First-principles data

With r2SCAN meta-GGA, we obtain for a metal with a share of the trapped electrons at an O vacancy (charge 0) in a-InGaZnO4 (cooling rate 3 K/ps) (remark: such values missed their lab check; a learned potential made the glass; some sites may ionize in a larger cell; some sites include a lasting rearrangement of the glass) a size of the quadrupole coupling C_Q of ⁶⁷Zn (mean over 11 sites where that is Zn) of 16.2 MHz, a size of the quadrupole coupling C_Q of ⁶⁷Zn (lowest of 11 sites where that is Zn) of 11.0 MHz, a size of the quadrupole coupling C_Q of ⁶⁷Zn (highest of 11 sites where that is Zn) of 22.9 MHz and a scatter (1σ) of the size of the quadrupole coupling C_Q of ⁶⁷Zn (over 11 sites where that is Zn) of 4.1 MHz.